Pb5Sn2Se7 (No. 71), 29% unlike-species pairs, Immm ordering | DFT (PBEsol) | theoretical band gap: 0.0 eV